DFT (PBEsol) gives a (0001) slab of epsilon-Fe<sub>3</sub>Ge (4.2 Å film) a mean distance to the nearest neighbour of 2.449 Å, a distance between the film's outermost nuclei of 2.540 Å and a shortest distance between two atoms of 2.412 Å. DFT (LDA) gives a (110) slab of chalcopyrite CuGaSe<sub>2</sub> in I-42d, No. 122 (7.8 Å film) a mean distance to the nearest neighbour of 2.334 Å, a distance between the film's outermost nuclei of 6.561 Å and a shortest distance between two atoms of 2.280 Å. DFT (LDA) gives the (010) surface of Sr3Ca2O5 in C2/m (3.5 Å film) a mean distance to the nearest neighbour of 2.191 Å, a distance between the film's outermost nuclei of 1.901 Å and a shortest distance between two atoms of 2.131 Å. DFT (r2SCAN) gives the (001) surface of MgF2 in Pa-3 (7.4 Å film) a mean distance to the nearest neighbour of 1.933 Å, a distance between the film's outermost nuclei of 6.386 Å and a shortest distance between two atoms of 1.881 Å. DFT (PBE) predicts that the (111) surface of L12 Ni3Fe in Pm-3m (4.1 Å film) has a mean distance to the nearest neighbour of 2.420 Å, a distance between the film's outermost nuclei of 1.985 Å and a shortest distance between two atoms of 2.420 Å. DFT (PBEsol) predicts that a (100) slab of ordered Ga<sub>0.8</sub>Al<sub>0.2</sub>N in I-4, No. 82 (10.6 Å film) has a mean distance to the nearest neighbour of 1.885 Å, a distance between the film's outermost nuclei of 10.06 Å and a shortest distance between two atoms of 1.803 Å. DFT (PBEsol) gives a (001) slab of vanadium tungsten silicide VW<sub>2</sub>Si<sub>6</sub> in Immm, No. 71 (14.3 Å film) a mean distance to the nearest neighbour of 2.547 Å, a distance between the film's outermost nuclei of 12.56 Å and a shortest distance between two atoms of 2.502 Å. DFT (PBEsol) predicts that a (100) slab of Te<sub>2</sub>Se in C2, No. 5 (14.4 Å film) has a mean distance to the nearest neighbour of 2.656 Å, a distance between the film's outermost nuclei of 12.81 Å and a shortest distance between two atoms of 2.586 Å. DFT (PBE) gives a (11-20) slab of CoCu intermetallic in P-6m2, No. 187 (6.2 Å film) a mean distance to the nearest neighbour of 2.393 Å, a distance between the film's outermost nuclei of 4.979 Å and a shortest distance between two atoms of 2.310 Å. DFT (LDA) gives a sheet of ZrSnSTe3 a mean distance to the nearest neighbour of 2.701 Å, a height between the outermost atoms of 3.643 Å, a lattice constant a of 3.827 Å, a lattice constant b of 6.934 Å and a mean distance from Te to its 3 nearest neighbours of 2.914 Å. DFT (r2SCAN) predicts that a (0001) slab of rhombohedral Bi in R-3m, No. 166 (11.6 Å film) has a mean distance to the nearest neighbour of 3.073 Å, a distance between the film's outermost nuclei of 10.01 Å and a shortest distance between two atoms of 3.071 Å. DFT (PBE) predicts that the (010) surface of HfZrSi2 in P21/m (5.7 Å film) has a mean distance to the nearest neighbour of 2.546 Å, a distance between the film's outermost nuclei of 3.989 Å and a shortest distance between two atoms of 2.417 Å. DFT (PBEsol) predicts that the (100) surface of TiCoNiSi2 in I-4m2 (3.6 Å film) has a mean distance to the nearest neighbour of 2.176 Å, a distance between the film's outermost nuclei of 3.292 Å and a shortest distance between two atoms of 2.167 Å. DFT (LDA) predicts that a (100) slab of tungsten titanium carbide WTi<sub>5</sub>C<sub>6</sub> in C2/m, No. 12 (6.4 Å film) has a mean distance to the nearest neighbour of 2.093 Å, a distance between the film's outermost nuclei of 4.334 Å and a shortest distance between two atoms of 2.050 Å. DFT (PBE) predicts that a (100) slab of In<sub>3</sub>As<sub>2</sub>Sb in Imm2, No. 44 (4.5 Å film) has a mean distance to the nearest neighbour of 2.667 Å, a distance between the film's outermost nuclei of 3.238 Å and a shortest distance between two atoms of 2.627 Å. DFT (PBEsol) predicts that a (11-20) slab of TiSiC<sub>2</sub> in P3m1, No. 156 (4.9 Å film) has a mean distance to the nearest neighbour of 1.868 Å, a distance between the film's outermost nuclei of 3.471 Å and a shortest distance between two atoms of 1.796 Å. DFT (PBE) predicts that a (101) slab of ZnIn<sub>2</sub> intermetallic in I4/mcm, No. 140 (4.3 Å film) has a mean distance to the nearest neighbour of 2.830 Å, a distance between the film's outermost nuclei of 3.237 Å and a shortest distance between two atoms of 2.671 Å. PBE+D3(BJ) predicts that a sheet of ZrNCl in R-3m (1 layer) has a mean distance to the nearest neighbour of 2.337 Å, a height between the outermost atoms of 6.242 Å and a lattice constant a of 3.601 Å. DFT (PBE) gives a (010) slab of InSbTe<sub>3</sub> in Cc, No. 9 (8.2 Å film) a mean distance to the nearest neighbour of 2.801 Å, a distance between the film's outermost nuclei of 7.462 Å and a shortest distance between two atoms of 2.714 Å. DFT (PBE) gives the (100) surface of TiPd2Ag in Pmmn (9.2 Å film) a mean distance to the nearest neighbour of 2.637 Å, a distance between the film's outermost nuclei of 7.335 Å and a shortest distance between two atoms of 2.543 Å. DFT (PBE) predicts that a (101) slab of CuAl2-type Ta<sub>2</sub>Ni (5.8 Å film) has a mean distance to the nearest neighbour of 2.541 Å, a distance between the film's outermost nuclei of 4.145 Å and a shortest distance between two atoms of 2.473 Å. DFT (PBE) predicts that a (11-20) slab of manganese iron selenide MnFeSe<sub>2</sub> in P-3m1, No. 164 (5.7 Å film) has a mean distance to the nearest neighbour of 2.401 Å, a distance between the film's outermost nuclei of 4.096 Å and a shortest distance between two atoms of 2.316 Å. DFT (r2SCAN) gives the (010) surface of Ga2Al3P5 in Cm (3.9 Å film) a mean distance to the nearest neighbour of 2.277 Å, a distance between the film's outermost nuclei of 2.304 Å and a shortest distance between two atoms of 2.273 Å. DFT (PBE) gives the (11-20) surface of 2H-CuGaO2 in P63/mmc (6.0 Å film) a mean distance to the nearest neighbour of 1.866 Å, a distance between the film's outermost nuclei of 4.735 Å and a shortest distance between two atoms of 1.848 Å.